Simulation summary

Compound	System	Method	Remark	Result
SnO2 glass	one Ne atom, at one cell's bottleneck, in a ring of 4 Sn and 4 O atoms, centred 1.66 Å from the nearest atom of the undisturbed glass, closest contact Ne to O 2.08 Å	r²SCAN+rVV10	a learned potential made the glass; bonds of the glass change	hop length d over the migration barrier 3.4 angstrom; max. net displacement of a matrix atom in the diffusion jump 0.7 angstrom; single-hop migration barrier from the shallower site (coarser settings) 1.01 eV; Em of that single hop from its lower-energy site (coarser settings) 2.18 eV
zircon-type ZrSiO4	zirconium-site vacancy, net spin 0 μB at charge 0 and 1 μB at charge -1, in a metastable form at charge -1	HISS + one-dimensional multiphonon theory with HSE06 coupling	a lower electronic state was found; one charge is never the lowest (negative U); the carrier changes its orbital on the way; one vibration describes it poorly; near or past the s-wave limit, so it only shows fast capture; such values missed their lab check badly, and real capture can be far faster	direct nonradiative multiphonon hole capture cross section at T = 300 K, initial charge state -1 3.3e-13 cm²
HBr/GaN(10-10) (3.0 molecules nm⁻² adsorbed on the clean surface)	0.99 nm² cell	r²SCAN+rVV10	from a provisional projection	initial-state average ICOHP of the back bonds to Ga left unbroken, for surface N that gains 1 added H neighbours -7.05 eV; average N-Ga back-bond ICOHP after surface modification (unbroken bonds, surface N with 1 added H) -5.60 eV
the aqueous cleavage of the Si-O bond of SiF3-OSn(OH)3 (a cluster model of a silicate of Sn) by HF with H3O⁺	3 further explicit waters, etchant at 1 mol/L, its parts already together, associative path	B3LYP-D4/C-PCM	this method missed its lab check; the metal has fewer neighbors than in many solids, so may react far more easily than its film; the metal may hold too few waters; forms with a further bridge, which can be much lower, were left out	free energy rise between the two structures that determine the ωB97M-V barrier (25 °C) 25.0 kJ/mol
the gas-phase ligand exchange NbH3F2 + SiH4 → NbH4F + SiH3F	-	transition-state theory with Eckart tunneling on ωB97M-V//ωB97X-D3(BJ)	not checked against measurements	decadic logarithm of the reaction rate constant in cm³ per molecule per second at 100 °C in the high-pressure limit -26.4; decadic logarithm of the reaction rate constant in cm³ per molecule per second at 200 °C in the high-pressure limit -23.7; decadic logarithm of the reaction rate constant in cm³ per molecule per second at 300 °C in the high-pressure limit -21.9; decadic logarithm of the reaction rate constant in cm³ per molecule per second at 400 °C in the high-pressure limit -20.6
gaseous SnCl3(StBu)	name: (tert-butanethiolato)trichlorotin	binary-encounter-Bethe (BEB) theory on Hartree-Fock orbitals with an ωB97M-V threshold	this method missed its lab check	σ_max (total electron-impact ionization) 25.3 Å²
adlayer of OH on the Al-terminated (110) facet of ZrAl3 in the D0₂₃ structure	1.47 nm² cell	optB88-vdW//rev-vdW-DF2	not checked against measurements; the surface itself rearranges; at best metastable in rev-vdW-DF2; lies above a mixture of thinner and denser layers in rev-vdW-DF2; may be far too high, as forms that rebuild the surface were set aside	average formation energy per adsorbate with respect to H2O and H2 gases, 18.4 adsorbates/nm² -1.40 eV
a-InGaZnO (In:Ga:Zn = 4:1:1)	O atom (bonded to 3 In and 1 Ga; 3.12 Å from the defect) at an O vacancy holding one H (charge +1; as H on metal; the missing O was bonded to 3 In; nearest metals In at 2.1 Å, In at 2.3 Å, In at 2.5 Å, In at 3.1 Å and In at 3.2 Å)	HSE06 on r²SCAN geometries	such values missed their lab check; a learned potential made the glass; the sign means little, as η is near 1	electric quadrupole coupling constant C_Q of the O-17 nucleus -2.00 MHz
polar orthorhombic (Pca21) ZrO2 with Ge on 6.25% of the cation sites and Sn on 6.25% of the cation sites	stress-free, one quasi-random Zr28Ge2Sn2O64 cell, uniform polarization reversal with the polar and spacer layers swapping roles	HSE06 on r²SCAN+rVV10 geometries	-	computed VBM–CBM gap (at the transition state) 5.47 eV
amorphous In-Ga oxide (In:Ga = 1:2)	O atom (neighbours Ga at 1.82 Å (which has 4 O), Ga at 1.84 Å (4 O); 3.78 Å from the defect) at an O vacancy (charge 0; the missing O was bonded to 2 In and 1 Ga; nearest metals In at 1.6 Å, Ga at 1.8 Å, In at 2.7 Å, Ga at 3.0 Å and Ga at 3.3 Å), 1 eV broadening, energy scale calibrated to ZnO's measured peak	LAK with a full core hole on r²SCAN geometries	such values missed their lab check; a learned potential made the glass	leading-edge position of the O K-edge XAS at σ_abs = 0.25 Mb 531.85 eV; intensity-weighted mean energy of the O K-edge absorption (528–548 eV) 538.19 eV; O K-edge NEXAFS peak position (1st of 2) 533.5 eV; O K-edge absorption peak energy (2nd of 2 peaks) 535.6 eV
clean anatase TiO2(101) surface	surface O atom (bonded to 2 Ti, and to Si of the adsorbate; 0.3 Å above the adsorbate-free surface's top heavy atom) beside reacted SiCl4 (split into Cl3Si (on O and Ti) and Cl (on Ti)), coverage 0.86 per nm²	r²SCAN on r²SCAN+rVV10 geometries	other products may be lower	O Bader charge (ground state) -1.48 e; q_Bader(O) with the core hole (hole charge included) -0.88 e
the reaction Mo(C6H6)* → Mo(cyclo[CCHCHCHCHCH])* + H* on Si-terminated Mo3Si(110) precovered with 17.7 Si per nm²	1.35 nm² cell	r²SCAN+rVV10//rev-vdW-DF2	the same calculation in rev-vdW-DF2 missed its lab check on clean surfaces' barriers; the barrier may be far too high, as the path may not begin at the reactant's lowest pose; the surface itself rearranges; the search may have missed a lower arrangement of the layer; the barrier may be too low, as DFT didn't follow the whole path	activation energy from the adsorbed reactant 2.02 eV
a-InGaZnO (In:Ga:Zn = 3:1:2)	In atom (with a share of the trapped electrons; neighbours O at 2.18, 2.25, 2.26, 2.36 and 2.43 Å; nearest metal Zn at 2.84 Å; 1.83 Å from the defect) at an O vacancy (charge 0; the missing O was bonded to 1 In and 2 Zn; nearest metals Zn at 1.7 Å, Zn at 1.8 Å, In at 1.8 Å, In at 3.2 Å and Ga at 3.5 Å)	LAK on r²SCAN geometries	such values missed their lab check, which had only other elements; a learned potential made the glass	C_Q(¹¹⁵In) -290 MHz; electric-field-gradient (EFG) asymmetry η 0.07
bare Ta(110) surface	surface Ta atom (bonded to 10 Ta, and to 2 Si of the adsorbate; level with the adsorbate-free surface's top heavy atom) beside the adsorbed product of the step Si2H6 → SiH3* + SiH3*, coverage 0.81 per nm²	r²SCAN on r²SCAN+rVV10 geometries	the product may have lower forms	Ta Bader charge (ground state) 0.27 e; q_Bader(Ta) with the core hole (hole charge included) -0.57 e
hydroxylated monoclinic ZrO2(001), with 7.5 bridging OH per nm²	band of the Zr-O stretch of OH bonded to two Zr (mixed with the bend of OH bonded to two Zr; one mode per cell) at the reacting site after the step O-H* + MoO2Cl2 → O-MoO2Cl* + HCl, 1.1 nm² cell	r²SCAN+rVV10	the product may have lower forms	avg. bond length (stretching bonds) 2.151 angstrom; k∥ (Cartesian, interatomic, along the bond) 5.3 eV/Å²
cleavage of the Ge–Ge bond in the Ge cluster model Ge(GeH3)(OH)2-GeH3 by aqueous HF2⁻	2 further explicit waters, etchant at 1 mol/L, direct path with no adduct	LC-ωPBE-D3(BJ)/SMD//B3LYP-D4	this method missed its lab check; ωB97M-V's barriers for Ge and SiGe are far above those from measured etch rates	effective activation Gibbs energy at 25 °C (maximum rise above the lowest preceding minimum, reactants included) 135.8 kJ/mol; common logarithm of the transition-state theory (TST) rate per bond per second in 1 molar etchant at 25 °C -11.0
cubic diamond (C)	substitutional niobium, charge 0, spin 1/2, about D2d symmetry, nucleus: C with 4 C at 1.54 to 1.56 Å, 2.96 Å from the atom with the most spin, mean of 4 alike	PBEsol on HSE06 geometries	-	isotropic ¹³C hyperfine coupling constant -1.48 MHz; dipolar ¹³C hyperfine coupling constant T (A∥ = a_iso + 2T) 0.52 MHz; local spin population from Voronoi analysis 0.000 electrons
bare InP(110)	Si atom (bonded to 3 C and Cl) of intact adsorbed SiMe3Cl, coverage 0.68 per nm²	r²SCAN on r²SCAN+rVV10 geometries	-	Si Bader charge (ground state) 2.79 e; q_Bader(Si) with the core hole (hole charge included) 1.84 e; Bader electron gain ΔN of the adsorbate in response to core ionization (overestimates the transferred charge) 0.14
reaction Al(CH3)3* + NiCl2* → Al(CH3)3Cl* + NiCl* on the Al-terminated NiAl(100) surface	-	optB88-vdW//rev-vdW-DF2	this method puts whole depositions too far uphill; a bond is so stretched that an adsorbate may be little more than its pieces	energy change of the surface reaction, each species adsorbed on its own 0.03 eV
β-Si3N4(0001) with 6.0 OH and 6.0 NH per nm²	C atom (bonded to 3 H and Al; one of 3 alike) of intact adsorbed AlMe3, coverage 0.67 per nm²	HSE06 ΔSCF on r²SCAN+rVV10 geometries	not checked against measurements; the surface is metastable, as it has a lower form	C 1s XPS chemical shift vs. gas-phase Al(CH3)3 (its C bonded to 3 H and Al) -0.98 eV
single manganese atom on the (10-10) face of ruthenium	-	DFT-PBEsol	the same calculation in r2SCAN+rVV10 missed its lab check on barriers	activation energy for adatom hopping along the easiest direction 0.143 eV; adatom migration barrier for hopping in the second most favorable direction 1.024 eV
gaseous MgCl(OMe)	name: chloro(methoxo)magnesium	binary-encounter-Bethe (BEB) theory on G0W0 levels//ωB97X-D3(BJ)	not checked against measurements	incident electron energy at maximum ionization cross section 70 eV
transition state for the gas-phase silylation reaction IrCl(CO)3 + SiHCl3 → Ir(SiCl3)(CO)3 + HCl	singlet path, step 2 of 2	ωB97X-D3(BJ)	-	Ir–Cl distance (bond broken in the reaction) 2.58 angstrom; iridium-chlorine bond order from Mayer analysis for the bond that the reaction breaks 0.36; H–Si distance (bond broken in the reaction) 3.75 angstrom; hydrogen-silicon bond order from Mayer analysis for the bond that the reaction breaks 0.00; d(Ir–Si) for the bond formed by the reaction 2.31 angstrom; MBO of the Ir–Si bond that forms in the reaction 0.90
monoclinic (P21/c) ZrO2 with V on 6.25% of cation sites and N on 3.12% of anion sites	stress-free, one quasi-random Zr30V2O62N2 cell	DFT-PBEsol	not checked against measurements	relative energy (polar Pca2_1 phase = 0) -55.2 meV per formula unit